First-principles data

Q: What does DFT-r2SCAN give for single-layer NbOI2-type NbOClBr with Cl up and Br down (energy-minimized from a polar starting model) (remark: not checked against measurements)?
A: The effective charge of a metal atom over its polar displacement is 9.7 e.